Computed values

1. monoclinic ordered In0.4Ga0.6N (space group C2, #5): PBEsol average nearest-neighbor distance around N (CN = 4) 2.034 Å
2. monoclinic As1 P1 Te3 (space group C2/m, #12), two-dimensional crystal, N = 3 layers: PET-OMAD-S+D3(BJ) (machine-learned potential) cleavage energy 0.9 J/m²